compound & space group & case & theory & remark & result \\
\hline
SrLa$_{2}$HfO$_{6}$ & R3 & N at the O position (N$_{\mathrm{O}}$) (next to 1 Hf, 2 La and 1 Sr), 1-in-18 replacement & r2SCAN meta-GGA & - & net magnetic moment of the simulation cell (spin only) 1 μB; maximum site-projected spin moment 0.721 μB \\
Ba$_{2}$Mn$_{2}$As$_{2}$O & C2/m & neutral H in an interstitial position (H$_{\mathrm{i}}$), 28 atoms per supercell & r²SCAN+rVV10 & - & net magnetic moment of the simulation cell (spin only) 1 μB; maximum site-projected spin moment 3.816 μB \\
LiTaRuSi & F-43m & neutral Si-on-Ru antisite defect (Si$_{\mathrm{Ru}}$), 32 atoms per supercell & TM & doubtful & net magnetic moment of the simulation cell (spin only) 0.276 μB; maximum site-projected spin moment 0.029 μB \\
Zr$_{4}$TiCrN$_{6}$ & P3m1 & B at the N position (B$_{\mathrm{N}}$) (site 3 of 6), 1-in-24 replacement & HSE06 hybrid DFT & - & net magnetic moment of the simulation cell (spin only) 9.777 μB; maximum site-projected spin moment 2.344 μB \\
ScAgV$_{2}$O$_{7}$ & C2 & neutral missing O atom (Va$_{\mathrm{O}}$) (site 3 of 4), 33 atoms per supercell & DFT (PBEsol) & - & net magnetic moment of the simulation cell (spin only) 2 μB; maximum site-projected spin moment 0.584 μB \\
ZrCo$_{4}$Au & F-43m & neutral missing Au atom (V$_{\mathrm{Au}}$), 24 atoms per supercell & WC & doubtful & net magnetic moment of the simulation cell (spin only) 20.06 μB \\
Nb$_{2}$MoO$_{8}$ & P1 & Zr at the Nb position (Zr$_{\mathrm{Nb}}$) (site 2 of 2), 1-in-6 replacement & r2SCAN meta-GGA & - & net magnetic moment of the simulation cell (spin only) 1 μB; maximum site-projected spin moment 0.821 μB \\
beryllium hydride & I-42d & neutral missing H atom (V$_{\mathrm{H}}$), 48 atoms per supercell & DFT (PBEsol) & - & net magnetic moment of the simulation cell (spin only) 1 μB; maximum site-projected spin moment 0.057 μB \\
Fe4CoGe2 & R-3m & neutral Ge vacancy, 28-atom cell & HSE06 hybrid DFT & doubtful & net magnetic moment of the simulation cell (spin only) 52.31 μB \\
In2GaSe2S & P3m1 & neutral In vacancy (next to 1 Ga and 3 S), 36-atom cell & DFT-LDA & doubtful: the moment doesn't fit the electron count, so bands are partly filled on this k-mesh & net magnetic moment of the simulation cell (spin only) 0.625 μB; maximum site-projected spin moment 0.073 μB \\
IGZO & R3m & Be at the Ga position (Be$_{\mathrm{Ga}}$), 1-in-4 replacement & r2SCAN meta-GGA & - & net magnetic moment of the simulation cell (spin only) 1 μB; maximum site-projected spin moment 0.688 μB \\
LuWO$_{4}$Cl & P-1 & neutral missing Lu atom (V$_{\mathrm{Lu}}$), 42 atoms per supercell & mBEEF & - & net magnetic moment of the simulation cell (spin only) 1 μB; maximum site-projected spin moment 0.464 μB \\
CaSiF6 & R-3 & neutral Ca vacancy, 32-atom cell & r²SCAN+D3(BJ)-ATM & - & net magnetic moment of the simulation cell (spin only) 2 μB; maximum site-projected spin moment 0.204 μB \\
In$_{5}$Al$_{3}$Sb$_{8}$ & Cm & neutral missing In atom (V$_{\mathrm{In}}$) (site 1 of 5), 48 atoms per supercell & DFT-LDA & doubtful: the moment doesn't fit the electron count, so bands are partly filled on this k-mesh & net magnetic moment of the simulation cell (spin only) 0.644 μB; maximum site-projected spin moment 0.123 μB \\
dicalcium aluminate & Ima2 & Ag at the Ca position (Ag$_{\mathrm{Ca}}$), 1-in-8 replacement & AM05 & - & net magnetic moment of the simulation cell (spin only) 1 μB; maximum site-projected spin moment 0.352 μB \\
Sc$_{3}$In$_{2}$AlN$_{6}$ & Pmm2 & Ti at the Sc position (Ti$_{\mathrm{Sc}}$) (site 2 of 3), 1-in-12 replacement & vdW-DF-C09 & doubtful & net magnetic moment of the simulation cell (spin only) 0.345 μB; maximum site-projected spin moment 0.111 μB \\
CoPtF$_{6}$ & R-3 & Ga at the Co position (Ga$_{\mathrm{Co}}$), 1-in-4 replacement & PBEsol+SOC & - & net magnetic moment of the simulation cell (spin only) 8.034 μB; maximum site-projected spin moment 2.629 μB; largest single-atom μ$_{orb}$ (magnitude) 0.093 μB \\
Mg$_{5}$Cd$_{3}$S$_{8}$ & P-4 & Au at the Cd position (Au$_{\mathrm{Cd}}$) (site 1 of 2), 1-in-6 replacement & mBJ & - & net magnetic moment of the simulation cell (spin only) 1 μB; maximum site-projected spin moment 0.321 μB \\
molybdite (molybdenum trioxide) & - & Au at the Mo position (Au$_{\mathrm{Mo}}$), x_Au = 25% & DFT-LDA & - & net magnetic moment of the simulation cell (spin only) 1.057 μB; maximum site-projected spin moment 0.418 μB \\
cadmium diarsenide & I4$_{1}$22 & Ru at the Cd position (Ru$_{\mathrm{Cd}}$), 1-in-8 replacement & TASK & - & net magnetic moment of the simulation cell (spin only) 2 μB; maximum site-projected spin moment 1.499 μB \\
barium hexafluorostannate & Fm-3m & neutral Cu in an interstitial position (Cu$_{\mathrm{i}}$), 32 atoms per supercell & r2SCAN meta-GGA & - & net magnetic moment of the simulation cell (spin only) 1 μB; maximum site-projected spin moment 0.313 μB \\
Mg$_{3}$VO$_{4}$ & Cmmm & Ta at the vanadium position (Ta$_{\mathrm{V}}$), 1-in-4 replacement & PBEsol+U & - & net magnetic moment of the simulation cell (spin only) 0.042 μB; maximum site-projected spin moment 2.615 μB \\
GeS$_{2}$O$_{8}$ & C2/m & neutral Li in an interstitial position (Li$_{\mathrm{i}}$), 33 atoms per supercell & DFT (PBEsol) & - & net magnetic moment of the simulation cell (spin only) 1 μB; maximum site-projected spin moment 0.689 μB \\
GaAl$_{3}$As$_{4}$ & Cm & Ge at the Ga position (Ge$_{\mathrm{Ga}}$) (site 1 of 2), 1-in-4 replacement & DFT (PBEsol) & doubtful & net magnetic moment of the simulation cell (spin only) 0.444 μB; maximum site-projected spin moment 0.068 μB \\